Calculations on P substituting for Te (next to 5 Mn) in Mn3AlTe6 (P1) (1 in 18) with HSE yield a total magnetic moment per cell of 35.01 μ_B and a largest single-site spin moment (m_max) of 4.257 μ_B.

With r2SCAN+SOC, we obtain for the (100) surface of GaAl2As3 (Pmn21) (4.0 Å film) a VBM depth below vacuum of 5.8 eV.